Simulation summary

At the DFT (LDA) level, C3S2 [Cmce] (remark: doubtful: it relaxed to a cell whose proportions differ from the given one's by over 8%) shows a volume of 18.1 Å3/atom.
According to DFT-r2SCAN, MgTaAu2 [I4/mmm] has a volume of 17.5 Å3/atom.
At the DFT-PBEsol level, Pd2W [Immm] shows a volume of 14.6 Å3/atom.
According to r²SCAN+D3(BJ), Mo2HfWS8 [P-6m2] has a volume of 18.9 Å3/atom.
At the DFT-HSE06 level, MoTiSi4C6 [Pmm2] shows a volume of 11.1 Å3/atom.
According to PET-OMat-S (machine-learned potential), AuV2 [C2/m] has a volume of 14.9 Å3/atom.
According to DFT-r2SCAN, GaBP2 [P3m1] (+2.4% biaxial strain in the (10-10) plane) has a volume of 16.4 Å3/atom.
At the DFT-PBEsol level, SnCdSiO5 [C2/c] ([001] axis strained uniaxially by -0.8%) shows a volume of 12.2 Å3/atom.
According to PET-OMAD-S (machine-learned potential), Mo2VHf2 [R-3m] ([11-20] axis strained uniaxially by +1.2%) has a volume of 16.9 Å3/atom.
According to rVV10, ordered Sn0.5Ge0.5Se2 [C2/m] ((100) biaxial strain, ε = +0.75%) has a volume of 25.3 Å3/atom.
According to r²SCAN+SOC, RhIr2V [P4/mmm] ((110) biaxial strain, ε = +1%) has a volume of 13.9 Å3/atom.
According to DFT-PBEsol, ordered AlSb0.6As0.4 [Cm] ((001) biaxial strain, ε = +0.75%) has a volume of 26.7 Å3/atom.
At the DFT-HSE06 level, ordered SnS0.25Se0.25Te0.5 [Pmm2] shows a volume of 29.5 Å3/atom.
According to DFT-PBEsol, BiIn2 [P6_3/mmc] has a volume of 27.8 Å3/atom.
According to r²SCAN+SOC, Ag2ZnSiS2TeSe [Cm] has a volume of 23.7 Å3/atom.
At the DFT-HSE06 level, Al2FeMn [P4/mmm] ((100) biaxial strain, ε = +1%) shows a volume of 13.7 Å3/atom.